formula	symmetry	system	functional	result
In3Al3PSb5	Pmm2	-	DFT (r2SCAN)	reflectance at 589 nm 66.03 %; refractive index at 589 nm 3.538; extinction coefficient at 193 nm 2.346
CuAl2-type FeGe2	-	-	LAK	reflectance at 589 nm 55.66 %; refractive index at 589 nm 3.568; extinction coefficient at 589 nm 3.365; refractive index at 193 nm 1.082; extinction coefficient at 193 nm 2.872
Ag-Al compound AgAl3	P63/mmc, #194	-	rSCAN	reflectance at 589 nm 87.65 %; refractive index at 589 nm 1.217; extinction coefficient at 589 nm 5.874; refractive index at 193 nm 0.450; extinction coefficient at 193 nm 1.660
PdPtCu2O4	P2/m	-1% uniaxial strain along [001]	DFT (PBEsol)	reflectance at 589 nm 65.46 %; refractive index at 589 nm 1.207; extinction coefficient at 589 nm 3.018; refractive index at 193 nm 1.021; extinction coefficient at 193 nm 1.220